Calculated properties

When Cs3Sb (Fm-3m) is measured, the band gap is 1.6 eV (DO3). At the DD-r2SCANH with spin-orbit coupling level, cubic cesium antimonide (space group Fm-3m, no. 225) shows a calculated bandgap of 1.90 eV.

At the a learned potential, which relaxed it where DFT didn't level, BaCa2Si (space group P4/nmm, no. 129) shows an average atomic volume at the MLIP-relaxed geometry of 35.76 A^3/atom, a formation energy after relaxation with a machine-learned potential only of -0.317 eV atom⁻¹ and an E_hull (ML potential only, no DFT relaxation) of 47 meV/atom.